Simulation summary

r²SCAN with semicore states run on low-density amorphous structure of InGaZnO₄ at 4.75 grams per cubic centimetre, O atom (bonded to 2 In and 1 Zn at 1.92 to 2.18 Å), sample 6, generated by quenching, no defect introduced (remark: such values missed their lab check; a learned potential made the glass) finished: NQCC C_Q for ¹⁷O = 3.97 MHz
r2SCAN meta-GGA run on amorphous oxide with a metal composition of In:Ga:Zn = 1:3:2, O atom (bonded to 2 In, 1 Ga and 1 Zn; 3.16 Å from the defect) at interstitial H (charge -1; as H on metal; nearest metals In at 1.7 Å, Zn at 1.9 Å, Ga at 2.3 Å, Ga at 2.9 Å and In at 3.3 Å) (remark: such values missed their lab check; a learned potential made the glass; usually not the lowest form at this charge) finished: NQCC C_Q for ¹⁷O = 1.75 MHz, electric-field-gradient (EFG) asymmetry η = 0.65
r2SCAN meta-GGA run on amorphous oxide with a metal composition of In:Ga:Zn = 2:1:1, O atom (bonded to 1 In, 1 Ga and 1 Zn at 1.83 to 2.12 Å), sample 5, generated by quenching, no defect introduced (remark: such values missed their lab check; a learned potential made the glass) finished: NQCC C_Q for ¹⁷O = 4.18 MHz, electric-field-gradient (EFG) asymmetry η = 0.30
HSE06 on r²SCAN geometries run on amorphous In-Ga-Zn oxide (In:Ga:Zn = 5:1:6), O atom (bonded to 3 In and 1 Ga; 3.90 Å from the defect) at an O vacancy holding one H (charge +1; as H on metal; the missing O was bonded to 2 In and 2 Zn; nearest metals Zn at 2.2 Å, In at 2.2 Å, Zn at 2.6 Å, Zn at 2.6 Å and In at 2.7 Å) (remark: such values missed their lab check; a learned potential made the glass) finished: NQCC C_Q for ¹⁷O = 2.15 MHz